Within r2SCAN+U+rVV10, TlMgTiBr₆ (Cc) is found to have a calculated band gap of 1.64 eV.
Within HSE06, CaRhAlSi₂ (I-4m2) is found to have a calculated band gap of 0.00 eV.
Within HSE06, Cs₃AuSi₄ (Pmmn) is found to have a calculated band gap of 1.29 eV.
Within HSE06, YMnGeO₅ (P-1) is found to have a calculated band gap of 3.12 eV.
HgNiGe2O6 (C2/c) was studied in HSE06, where its calculated band gap equals 2.87 eV.
anti-Ruddlesden-Popper Ba₄Sb₂O was studied in GW (G0W0@r2SCAN), where its calculated band gap equals 1.51 eV.
Within HSE06, Mg₄BiSbN (Cmcm) is found to have a calculated band gap of 0.00 eV.
Within HSE06, Sr₄GeN₄ (P2₁/c) is found to have a calculated band gap of 1.82 eV.
Sr₄Sn₄O₁₁ (Pm) was studied in r²SCAN, where its calculated band gap equals 0.30 eV.
RbTl₂Sn₂Cl₇ (Imm2) was studied in r2SCAN+rVV10, where its calculated band gap equals 2.47 eV.
Within HSE06, AgH₂Cl₄ (P-1) is found to have a calculated band gap of 1.63 eV.
Within HSE06, Rb2K3InI6 (C2/m) is found to have a calculated band gap of 3.76 eV.
RbKPbS₂ (C2/m) was studied in HSE06, where its calculated band gap equals 1.60 eV.
Within HSE06, MoO3 (Cmcm) is found to have a calculated band gap of 2.76 eV. Experiment gives MoO3 (Pnma) an optical gap of 3.0 eV (optical absorption).
SrIrCuGe2 (I-4m2) was studied in r²SCAN, where its calculated band gap equals 0.00 eV.
YNi₄Rh₂ (I4/mmm) was studied in r²SCAN, where its calculated band gap equals 0.00 eV.
Within HSE06, Ag₂Bi₂US₆ (C2/m) is found to have a calculated band gap of 1.78 eV.
Within HSE06, K₂Sn₂Se₅ (C2/c) is found to have a calculated band gap of 1.68 eV.
Within HSE06, Rb₂Pu₂HfSe₆ (C2/m) is found to have a calculated band gap of 1.61 eV.
Within HSE06, Mg2RhH5 (P4/nmm) is found to have a calculated band gap of 1.29 eV.
TlMnH₂Cl₈ (C2/m) was studied in HSE06, where its calculated band gap equals 2.19 eV.
ordered AuBr₀.₇₅Cl₀.₂₅ (Cmm2) was studied in r2SCAN+rVV10, where its calculated band gap equals 1.80 eV.
Within HSE06, RbRa₂BiO₅ (Immm) is found to have a calculated band gap of 2.64 eV.
NaSH·H₂O (C2/m) was studied in HSE06, where its calculated band gap equals 4.78 eV.